First-principles data

r2SCAN gives La2ZrCo (space group Pnma) a volume of 26.3 Å³ per atom.
r²SCAN+U gives RbPuGe2Cl8 (space group P-1) a calculated least direct gap of 1.99 eV and a calculated band gap with spin-orbit coupling of 1.80 eV.
r2SCAN gives Y3TiNi8 (space group R3m) a permittivity at 633 nm (ε1) of -11 and a permittivity at 633 nm (ε2) of 23.
r²SCAN+rVV10 gives 4Hc-tantalum diselenide a resistivity times mean free path along worst axis of 146 ×10⁻¹⁶ Ω m² and a spin polarisation of current of 17 %.
r2SCAN gives Hf4Ni3Rh (space group Pmm2) a volume of 16.5 Å³ per atom.
r2SCAN gives LaMn5P3 (space group Cmcm) a states at the Fermi level per eV per atom of its element (La 5d) of 0.45, a states at the Fermi level per eV per atom of its element (La 4f) of 0.088, a states at the Fermi level per eV per atom of its element (Mn 3d) of 0.49 and a states at the Fermi level per eV per atom of its element (P 3p) of 0.11.
r2SCAN predicts that Ti3Ni2Au3 (space group P-62m) (remark: metallic, and in good metals electrons carry most of the heat) has a bulk over shear modulus of 2.71, a longitudinal sound speed of 4.62 km/s, a transverse sound speed of 2.30 km/s, a mean sound speed of 2.58 km/s, a Debye temperature of 310 K and a minimum lattice thermal conductivity of 0.84 W/(m K).
r²SCAN+rVV10 gives Cs4Ta2S11 (space group Pca21) a calculated band gap of 1.98 eV.
r2SCAN predicts that CaPdPtGa2 (space group I-4m2) has an electrons per atom (filled shells, Pd 4d) of 9.3, a band centre from the Fermi level (filled shells, Pd 4d) of -3.52 eV, an electrons per atom (filled shells, Pt 5d) of 9.0, a band centre from the Fermi level (filled shells, Pt 5d) of -3.64 eV, an electrons per atom (filled shells, Ga 4s) of 1.3 and a band centre from the Fermi level (filled shells, Ga 4s) of -6.91 eV.
r²SCAN+rVV10 predicts that AgUBr6 (space group P-31m) has a site moments (U) of 1.21 μB and a site moments (Br) of -0.05 μB.
r²SCAN+SOC gives Cs2InBr5 (space group I4mm) a r2SCAN gap with the coupling of 2.94 eV.
r2SCAN gives Y2ScAg6 (space group C2/m) a states at the Fermi level of 0.50 per eV per atom.
r²SCAN+rVV10 gives Rb3Ce3ZrS8 (space group R-3m) a net moment of 0.07 μB per atom.
r2SCAN gives CoPt5Sb (space group P4/mmm) a quadrupole coupling size (Sb) of 51.4 MHz and a highest NQR line (Sb) of 15.4 MHz.
r2SCAN gives Y5RhSe4 (space group I4/mmm) a states at the Fermi level of 0.45 per eV per atom.
r2SCAN gives LiBaMnS3 (space group P21/m) a quadrupole coupling size (Ba) of 60.7 MHz, a highest NQR line (Ba) of 30.4 MHz, a field gradient Vzz (Mn) of -3.84 ×10²¹ V/m², a field gradient's asymmetry (Mn) of 0.11, a quadrupole coupling size (Mn) of 30.7 MHz and a highest NQR line (Mn) of 9.18 MHz.